DFT results

Al6N2P3As in P3m1 (+2% biaxial strain in the (0001) plane, other dimensions held) was studied in PET-OMat-S (machine-learned potential), where its strain energy equals 8.731 meV atom⁻¹ and its half-trace of the in-plane stress tensor (compression negative) equals 3.833 GPa.
Within mBEEF, Mg<sub>3</sub>P<sub>2</sub> in C2/m (-2.4% biaxial strain in (001), no Poisson relaxation) is found to have a strain energy of 12.27 meV atom⁻¹ and a half-trace of the in-plane stress tensor (compression negative) of -4.329 GPa.
TiSn<sub>2</sub>S<sub>3</sub>Se<sub>3</sub> in R3 (+1% [11-20] uniaxial strain) was studied in PET-OMat-S+D3(BJ) (machine-learned potential), where its strain energy equals 0.626 meV atom⁻¹ and its uniaxial normal stress (compression negative) equals 0.867 GPa.
Within DFT-LDA, Rh<sub>3</sub>Zn<sub>2</sub>Sb in P-3m1 (-1.6% [11-20] uniaxial strain) (remark: doubtful) is found to have a strain energy of -0.042 meV atom⁻¹.